Zr at the Σ13 (320)[001] symmetric tilt grain boundary in fcc Cu, substituting on the most open Cu site, one solute atom per 0.69 nm² by r2SCAN (remark: this method missed its lab check) => impurity segregation energy with respect to the substitutional position in bulk Cu (negative = attractive) -1.29 eV